Simulation summary

When HF₂⁻-mediated Ti–O bond scission in the TiO₂ model cluster Ti(OH)₂F-OTi(OH)₃ in water (3 additional explicit water molecules, 1 M etchant, alternative to the lowest pathway found, incoming group binds to the metal first) is calculated with PBE0-D3(BJ)/SMD//B3LYP-D4 (remark: this method missed its lab check; the metal has fewer neighbors than in many solids, so may react far more easily than its film; the metal may hold too few waters; ωB97M-V's barriers on metals are below measured ones; forms with a further bridge, which can be much lower, were left out), the Gibbs energy barrier at 25 °C (largest rise from the reactants or any minimum reached first) is 61.9 kJ/mol.

We ran r2SCAN+rVV10 on a slab model of the antipolar orthorhombic Pbca ZrO₂ (100) surface (free-standing, 6 cation layers) (hkl in the 10.1 × 5.3 × 5.1 Å cell setting, 1 HF/27 Å² adsorbed on each face) (remark: not checked against measurements) and found that its mean cation Bader charge in cation layer 1 (counted from the surface, mean of both faces) is 2.66 e, its mean cation Bader charge in cation layer 2 (counted from the surface, mean of both faces) is 2.67 e and its mean cation Bader charge in cation layer 3 (counted from the surface, mean of both faces) is 2.68 e.

We ran r2SCAN on an H atom (of a hydroxyl; nearest O at 0.966 and 2.26 Å; its O has Zn at 2.02 Å (which has 3 O), Zn at 2.14 Å (5 O), In at 2.37 Å (6 O)) at interstitial H (charge -1; as a hydroxyl; nearest metals Zn at 2.5 Å, Ga at 2.7 Å, Zn at 2.7 Å, In at 2.8 Å and Zn at 2.8 Å) in amorphous InGaZnO₄ (remark: such values missed their lab check, which had only other elements; a learned potential made the glass; metals trap two of the electrons, and in HSE06 such forms are almost never as stable as charge +1; includes a lasting rearrangement of the glass) and found that its quadrupole coupling C_Q of ²H is 0.304 MHz and its field-gradient asymmetry η is 0.02.

When a Ga atom (neighbours O at 1.82, 1.84, 1.86 and 1.91 Å; nearest metal Ga at 3.05 Å; 3.73 Å from the defect) at an O vacancy (charge +1; the missing O was bonded to 1 In and 2 Ga; nearest metals Ga at 1.6 Å, Ga at 1.7 Å, In at 2.6 Å, Ga at 3.3 Å and In at 3.7 Å) in a-In-Ga-O (cation ratio In:Ga = 1:5) is calculated with r2SCAN (remark: a learned potential made the glass; this form is never the stable one in HSE06), the net s spin on the atom (in its PAW sphere) is 0.004 electrons, the net p spin on the atom (in its PAW sphere) is 0.005 electrons and the net d spin on the atom (in its PAW sphere) is 0.001 electrons.

We ran r2SCAN+rVV10 on a free-standing (110) film of 10 cation layers cut from zinc blende (F-43m) AlN (indexed with a = 4.4 Å, b = 4.4 Å, c = 4.4 Å, (2×2) slab, each surface with 3 adsorbed H₂O per 54 Å²) (remark: not checked against measurements) and found that its surface stress along the cell's 6.17 Å edge (positive if tensile) is 2.83 N/m, its surface stress perpendicular to the cell's 6.17 Å edge (positive if tensile) is 0.27 N/m and its magnitude of the shear surface stress along the cell's 6.17 Å edge is 0.06 N/m.

When gaseous BCl2(OMe) (name: dichloro(methoxy)borane) is calculated with CCSD(T)//ωB97X-D3(BJ) (remark: not checked against measurements; the ion is at best metastable), the adiabatic electron affinity is -0.31 eV and the anion vertical detachment energy is 1.57 eV.

We ran ωB97M-V/SMD//B3LYP-D4 on aqueous Si–N bond cleavage in SiF₃-NHSiH₃ (Si3N4 cluster model) by H2O with the assistance of H₂SO₄ (3 extra explicit H2O, [preassociated etchant] = 1 M, associative mechanism) (remark: this method missed its lab check) and found that its electronic energy of the third intermediate relative to the separated reactants (adduct) is -112.0 kJ/mol, its electronic energy of the fourth transition state relative to the separated reactants (2 H transfers) is -80.1 kJ/mol, its electronic energy of the fourth intermediate relative to the separated reactants (adduct) is -84.1 kJ/mol, its electronic energy of the fifth transition state relative to the separated reactants (Si-O breaks and H transfer) is -60.1 kJ/mol, its electronic energy of the fifth intermediate relative to the separated reactants (adduct) is -83.4 kJ/mol and its electronic energy of the product complex relative to the separated reactants is -111.9 kJ/mol.

When electron ionization of gaseous MgI(OH) with neutral loss of MgI to leave OH⁺ and 2 free electrons is calculated with ωB97M-V//ωB97X-D3(BJ) (remark: not checked against measurements), the thermochemical threshold energy at 0 K is 17.60 eV.

We ran B2GP-PLYP-D3(BJ)//ωB97X-D3(BJ) on the gas-phase DI process [GaI₃]2 + e⁻ → GaI₃ + GaI₃⁺ + 2 e⁻ (remark: not checked against measurements) and found that its thermochemical threshold energy at 0 K is 10.24 eV.

When amorphous indium gallium oxide (In:Ga = 1:1 in atomic ratio) with interstitial hydrogen (sample #4, 180 atoms) is calculated with DD-PBE0 (remark: a learned potential made the glass; the activation energy is too high, to judge by measurements), the long-range migration barrier from the deepest site (charge +1) is 1.53 eV.

When single K atom on suspended single-layer 1H-MoTe₂ with one V_Te in the top face (at the first-order saddle point of the penetration path) is calculated with r2SCAN+rVV10, the height above the sheet's mid-plane is -1.71 Å, the Bader charge of K is 0.69 e, the Hirshfeld moment of K is 0.01 μB, the net spin moment is 1 μB, the shortest K-Te distance is 2.84 Å and the shortest K-Mo distance is 3.19 Å.

When D019 Al3Y (P63/mmc) (r2SCAN structure) is calculated with r2SCAN + Boltzmann transport with a constant mean free path (remark: this method missed its lab check; so anisotropic that a polycrystal's value can lie far from the mean), the apparent carrier density from the size of the mean Hall coefficient at 295 K is 3.67 ×10²² cm⁻³ and the Hall mobility at 295 K per nm of mean free path is 0.945 cm²/(V s).

When the reaction Si-H* + Ru(EtCp)(dmpd) → Si-Ru(EtCp)* + Hdmpd (Ru(EtCp)(dmpd) = (2,4-dimethylpentadienyl)(ethylcyclopentadienyl)ruthenium) on dimerized Si(100)-(2×1) surface saturated with one H atom per dimer atom (1.18 nm² supercell, gas pressure 10 Pa) is calculated with transition-state theory on HSE06-D3(BJ)//r2SCAN+rVV10 (remark: r2SCAN+rVV10 missed its lab check on sticking probabilities; crowded by its periodic images), the Arrhenius activation energy of the reaction from the adsorbed state (250 °C) is 1.65 eV, the log10 of the rate constant of the reaction from the adsorbed state in s⁻¹ (250 °C) is -2.7, the log10 of the reverse rate constant in s⁻¹ (250 °C) is -1.4 and the log10 of the reaction probability per collision (250 °C) is -13.9.

We ran a collision-limit estimate on r2SCAN-D4//PBE0-D3(BJ) on the gas-phase reaction AsCl2(NMe2) → AsCl2 + NMe2 (remark: not checked against measurements) and found that its log10 of an upper bound on the high-pressure rate constant in s⁻¹ (200 °C) is -5.8, its log10 of an upper bound on the high-pressure rate constant in s⁻¹ (300 °C) is -1.5 and its log10 of an upper bound on the high-pressure rate constant in s⁻¹ (400 °C) is 1.6.

We ran r2SCAN+rVV10 on rescaled rev-vdW-DF2 geometries on B_Ti defect at a depth of 4.2 Å in Si-terminated C49-TiSi₂(021) (axes a < c < b, B relaxes off the site) (remark: the same calculation in rev-vdW-DF2 missed its lab check on pure metals; the real surface would probably be partly covered by its own adatoms; metastable, as a structure with a displaced host atom lies lower; reference state: a host atom moved far off its site) and found that its segregation energy (from the like site 4.5 Å deep, negative if this site is favored) is 0.31 eV.

When HfO₂:Ba (Pca2₁, 3.12% cation-site substitution, 1.56% of O sites vacant for charge balance) (film orientation (001), biaxial strain +3%, alloy model: one Hf₃₁BaO₆₃ SQS, domain state: single, tensor axes: 1 = long axis, 3 = P direction from the fluorite reference) is calculated with PBEsol (remark: not checked against measurements), the piezoelectric constant d33,f of a clamped film (along its normal) is -14.29 pm/V.